{"compound": "Cs₃Na₃PbBr₈", "space_group": "R-3m, #166", "method": "r2SCAN+rVV10", "mean Bader basin volume (Cs) [Å³]": 38.7, "mean Bader basin volume (Na) [Å³]": 10.0, "mean Bader basin volume (Pb) [Å³]": 25.4, "mean Bader basin volume (Br) [Å³]": 43.6}
{"compound": "Sc4AlC2Sb", "space_group": "P-6m2", "method": "r2SCAN meta-GGA", "mean Bader basin volume (Sc) [Å³]": 10.9, "mean Bader basin volume (Al) [Å³]": 31.7, "mean Bader basin volume (C) [Å³]": 17.9, "mean Bader basin volume (Sb) [Å³]": 31.5}